Calculated properties

Calculations on a Si atom (bonded to 3 Si at 2.36 to 2.38 Å and 1 Ge at 2.42 Å; 5.6 Å from the defect's centre; 1.7 Å into the Si0.75Ge0.25 from the Si0.75Ge0.25/SiO2 interface at the channel's upper face) at interstitial H (charge 0; spin moment 1 μB; 1.4 Å into the amorphous SiO2 from the Si0.75Ge0.25/SiO2 interface at the channel's upper face) in a stack of HfO2/SiO2 on strained Si0.75Ge0.25(001) lattice-matched in plane to Si with PBEsol ΔSCF on HSE06 geometries (remark: atoms' shifts narrowly missed their lab check; one small model of the interface; the alloy is an ordered stand-in; the frozen core made Si's shifts 12% too large in test molecules) yield an initial-state (IS) core-level shift ΔEIS of Si 2p, with the mean binding energy inside the defect-free Si0.75Ge0.25 taken as zero of -0.18 eV and a final-state contribution to the Si 2p binding-energy shift relative to the mean line inside defect-free Si0.75Ge0.25 of 0.09 eV.

Calculations on an O atom (bonded to 2 Ga and 1 Zn; 3.60 Å from the defect) at interstitial H (charge +1; as a hydroxyl; nearest metals Ga at 2.5 Å, Zn at 2.6 Å, Ga at 3.2 Å, Zn at 3.3 Å and Ga at 3.3 Å) in amorphous Ga-Zn oxide (Ga:Zn = 2:1) with LAK on r2SCAN geometries (remark: such values missed their lab check; a learned potential made the glass; includes a lasting rearrangement of the glass) yield a ¹⁷O quadrupolar coupling constant C_Q of 5.14 MHz.